An O atom (bonded to 2 In and 1 Zn; to 2 In, 1 Ga and 1 Zn without the defect; 3.02 Å from the defect) at an O vacancy (charge +2; the missing O was bonded to 2 In and 1 Ga; nearest metals Ga at 2.4 Å, In at 2.5 Å, In at 2.5 Å, Ga at 3.0 Å and Zn at 3.1 Å) in InGaZnO<sub>4</sub> in the amorphous phase was studied in r²SCAN (remark: such values missed their lab check; a learned potential made the glass), where its quadrupole coupling C_Q of ¹⁷O equals 4.90 MHz and its field-gradient asymmetry η equals 0.83. Within one-shot HSE06 on r²SCAN+rVV10 orbitals and geometries, a free-standing (110) film of 4 cation layers cut from rutile (P42/mnm) TiO2 (2×1 cell, with 2 HCl taken up on each face per 38 Å² cell) (remark: not checked against measurements; sensitive to the arrangement of H; one-shot gaps come out too wide in this compound; the k-mesh can miss a band edge) is found to have an electron affinity (mean of both faces) of 4.29 eV and a computed band gap (counting any surface states) of 3.97 eV. An O atom (bonded to 1 Ga and 2 Zn; 3.52 Å from the defect) at an O vacancy (charge +2; the missing O was bonded to 1 Ga and 3 Zn; nearest metals Zn at 2.2 Å, Zn at 2.4 Å, Ga at 2.7 Å, Zn at 2.9 Å and In at 3.5 Å) in amorphous In-Ga-Zn oxide (In:Ga:Zn = 1:2:1) was studied in r²SCAN (remark: not checked against measurements; a learned potential made the glass; without the cell's charged background, about 0.2 eV higher per unit of positive charge; with the core hole its sign may differ), where its initial-state O 1s binding-energy shift (relative to its element's mean in the defect-free film) equals -1.01 eV and its initial-state O 1s binding-energy shift (relative to the same atom without the defect) equals -0.38 eV. the gas-phase reaction GaHEt2 → GaHEt + Et was studied in a collision-limit estimate on CCSD(T)//PBE0-D3(BJ) (remark: not checked against measurements), where its log10 of an upper bound on the high-pressure rate constant in s⁻¹ (200 °C) equals -13.2, its log10 of an upper bound on the high-pressure rate constant in s⁻¹ (300 °C) equals -7.4 and its log10 of an upper bound on the high-pressure rate constant in s⁻¹ (400 °C) equals -3.3. An In atom (bonded to 2 C and Cl) of gaseous chlorodimethylindium (InMe2Cl) (isolated molecule) was studied in r²SCAN ΔSCF on r²SCAN+rVV10 geometries (remark: its lab check passed, but lacked some of these elements), where its core-level In 3d5/2 binding-energy shift (relative to In bonded to 3 C in gaseous InMe3) equals 0.99 eV, its initial-state part of the In 3d5/2 shift (relative to In bonded to 3 C in gaseous InMe3) equals 0.95 eV and its final-state (screening) part of the In 3d5/2 shift (relative to In bonded to 3 C in gaseous InMe3) equals 0.04 eV. SiH3(NMe2) adsorbed on bare θ-TaN(0001), ending in Ta (molecularly adsorbed at 1.12 per nm²) was studied in vdW-DF2 (remark: the surface is metastable, as it has a lower form; at best metastable, as a reacted form is lower in r2SCAN+rVV10), where its shortest bond from adsorbate Si to surface Ta equals 2.63 Å. Within r²SCAN+rVV10, amorphous HfO<sub>2</sub> with 7.5 S-for-O substitutions per nm² on its originally clean surface (1.20 nm² supercell) (remark: a rebuilt layer, which a real surface needn't reach; one patch of a glass that a learned potential made; the slab may be too thin) is found to have a mean Bader charge before the modification (lifted surface Hf bonded to 3 S of the added atoms) of 2.67 e, a mean Bader charge after the modification (lifted surface Hf bonded to 3 S of the added atoms) of 2.24 e, a mean length of the intact back bonds to O before the modification (lifted surface Hf bonded to 3 S of the added atoms) of 2.050 Å and a mean length of the intact back bonds to O after the modification (lifted surface Hf bonded to 3 S of the added atoms) of 1.955 Å. Within r²SCAN-D4//ωB97X-D3(BJ), the gas-phase ion-pair formation e⁻ + SnCl4(NHMe2) → SnCl3(NHMe2)⁺ + Cl⁻ + e⁻ (remark: not checked against measurements) is found to have a thermochemical threshold energy at 0 K of 6.55 eV. Within LDA on r²SCAN+rVV10 geometries, a free-standing Hf<sub>0.5</sub>Zr<sub>0.5</sub>O<sub>2</sub> slab (parent phase: monoclinic P21/c, orientation: (011), cation layers: 8) (alternating planes of hafnium and zirconium, uptake of 4 H<sub>2</sub>O per 38 Å² cell on each face) (remark: not checked against measurements) is found to have an energy relative to the bulk monoclinic (P21/c) phase and free H2O at 0 K of -295.3 meV per cation. gaseous CuMe (name: methylcopper) was studied in ωB97X-D3(BJ), where its Hirshfeld charge on the Cu atom equals 0.28 e and its Hirshfeld charge on the methyl ligand equals -0.28 e. the first intermediate in the aqueous cleavage of the Si-O bond of Si(OH)F2-OH by F⁻ (3 further explicit waters, etchant at 1 mol/L, associative path; at this point: adduct) was studied in ωB97M-V/SMD//B3LYP-D4, where its Si-O Wiberg bond order (bond to the leaving group) equals 0.69, its intrinsic atomic orbital charge on the central Si equals 2.00 e and its intrinsic atomic orbital charge on the leaving O equals -0.89 e. Within rev-vdW-DF2, cyclo[CCH2CH2CHCHCH2CH2CH] adsorbed on Al-terminated θ-CuAl2(001) is found to have a shortest bond from adsorbate C to surface Al of 2.02 Å and a longest C-C bond length within the adsorbate of 1.56 Å. the reaction Ni(CH3C(CH2)CH3)(tmeda)Cl* → Ni(tmeda)Cl* + CH3C(CH2)CH3* on Al/Ni-terminated NiAl(110) (tmeda: tetramethylethylenediamine) was studied in RPBE//rev-vdW-DF2 (remark: this method puts whole depositions too far uphill), where its reaction energy (each species adsorbed separately) equals -0.42 eV. Within r²SCAN+rVV10, the reaction Mo(CO)6 → Mo(CO)5* + CO on SiO<sub>2</sub> (amorphous, dried, strained exposed Si, 1.4 free OH/nm²) (surface cell area 1.45 nm²) (remark: not checked against measurements; one patch of a glass that a learned potential made; the slab has a lower form) is found to have a reaction energy (from the separated reactants to the adsorbed products) of 0.24 eV, a reaction energy (from the separated reactants to the separated products) of 0.58 eV and a desorption energy of the gaseous product of 0.34 eV. CH<sub>3</sub>NH<sub>2</sub> on the mixed hafnium/nitrogen-terminated HfN (100) surface was studied in r²SCAN+rVV10//rev-vdW-DF2 (remark: the same calculation in rev-vdW-DF2 missed its lab check; the program warned about an electronic state), where its adsorption energy (negative if bound) equals -1.34 eV and its formation energy (against CH4(g), NH3(g) and H2(g)) equals -0.19 eV. Within r²SCAN+rVV10//rev-vdW-DF2, adsorbed H<sub>2</sub>O on Mo(111) (remark: the same calculation in rev-vdW-DF2 missed its lab check on binding energies) is found to have a harmonic free energy of adsorption at 10 Pa (200 °C) of 0.17 eV, a harmonic free energy of adsorption at 10 Pa (300 °C) of 0.38 eV and a harmonic free energy of adsorption at 10 Pa (400 °C) of 0.59 eV. A neutral N vacancy in NbN [P-6m2] (removed N referred to the pure element) was studied in r²SCAN (remark: not checked against measurements), where its formation energy equals 4.63 eV. Within r²SCAN ΔSCF on r²SCAN+rVV10 geometries, a C atom (bonded to 2 O and C) of intact adsorbed EtCOOH on O-precovered Ru(0001) (0.25 ML, hcp sites, 2×2) (surface coverage 0.99 nm⁻²) (remark: its lab check passed, but had no case like this) is found to have a core-level C 1s binding energy (from the Fermi level, calibrated to one measured line) of 287.59 eV. the inner-site Cl_N defect in an isolated MoSi<sub>2</sub>N<sub>4</sub> monolayer was studied in r²SCAN+rVV10 (remark: not checked against measurements), where its formation energy when neutral (from Cl2 gas and N2 gas) equals 3.89 eV. Ag<sub>Si</sub> in Si (silicon) (charge -2, spin 1/2, about C1 symmetry, nucleus: Si with 3 Si at 2.32 to 2.36 Å and 1 Ag at 2.44 Å, with the most spin) was studied in PBEsol on HSE06 geometries, where its net spin on the atom (in its Voronoi cell) equals 0.174 electrons. Within CCSD(T)//ωB97X-D3(BJ), the Ge(OH)<sub>3</sub> + H⁻ channel of DEA to gaseous GeH(OH)<sub>3</sub> (remark: not checked against measurements) is found to have a thermochemical threshold energy at 0 K of 2.88 eV. Within PBE0-D3(BJ)//ωB97X-D3(BJ), gaseous MoF2 (name: molybdenum difluoride) (remark: not checked against measurements; a ground state's spin is unsure) is found to have an adiabatic electron affinity of 1.39 eV and an anion vertical detachment energy of 2.07 eV. Within r²SCAN-D4//PBE0-D3(BJ), the gas-phase reaction SiMe3(NHEt) → SiHMe3 + HN=CHMe (remark: not checked against measurements) is found to have an activation enthalpy at 298 K (one step) of 310.0 kJ/mol. Within DD-PBE0 + transition-state theory with r²SCAN prefactors, H interstitial in an amorphous Ga-Zn mixed oxide (Ga:Zn = 1:1 by moles of metal) (162-atom cell, configuration 7) (remark: a learned potential made the glass; the activation energy is too high, to judge by measurements) is found to have a log10 of the defect's diffusivity in cm²/s (charge +1, at 100 °C) of -19.2, a log10 of the defect's diffusivity in cm²/s (charge +1, at 200 °C) of -15.4, a log10 of the defect's diffusivity in cm²/s (charge +1, at 300 °C) of -12.9 and a log10 of the defect's diffusivity in cm²/s (charge +1, at 400 °C) of -11.2.